Calculated properties

We ran r2SCAN-D4//ωB97X-D3(BJ) on gaseous PdF4⁺ (doublet, in loosely held pieces, cation of: palladium tetrafluoride) (remark: a ground state's spin is unsure) and found that its Eel(quartet) − Eel(doublet) is -1.64 eV.